DFT results

- intermetallic Au9Zn2 (C2/m, #12): MACE-MPA-0 (machine-learned potential) lowest optical phonon at the zone centre (negative if imaginary) 32.40 cm⁻¹